| crystal | space group | system | method | result | measured |
|---|---|---|---|---|---|
| CsMn₄AsSe₃ | No. 38 | - | r2SCAN | calculated density 4.04 g/cm³; atomisation energy per atom 3.61 eV/atom | - |
| Cu₃Mn₂O₄F₂ | No. 2 | - | r2SCAN+rVV10 | calculated density 5.47 g/cm³; atomisation energy per atom 4.52 eV/atom | - |
| Na₂PdC₂ | No. 164 | - | r2SCAN | calculated density 3.29 g/cm³; energy relative to competing phases 16 meV per atom | - |
| NaMn6Ge6 | P6/mmm | - | r2SCAN | calculated density 6.86 g/cm³; energy relative to competing phases 59 meV per atom; atomisation energy per atom 3.48 eV/atom; D(EF) 0.28 per eV per atom | - |
| K2Mn5Cl12 | P2/m | - | r2SCAN+U+rVV10 | calculated density 2.42 g/cm³ | - |
| LuCo₂InO₆ | No. 31 | no spin | r2SCAN | calculated density 8.49 g/cm³; atomisation energy per atom 5.36 eV/atom | - |
| iron iodate (Fe(IO₃)₃) | No. 173 | - | r2SCAN | calculated density 4.93 g/cm³; energy relative to competing phases -39 meV per atom; atomisation energy per atom 3.16 eV/atom | Fe(IO3)3 (phase not stated): density = 4.8 g/cm³ (293 K) |
| BaCa₂N₂ | No. 164 | - | r2SCAN | calculated density 4.08 g/cm³; energy relative to competing phases 73 meV per atom; atomisation energy per atom 3.92 eV/atom | - |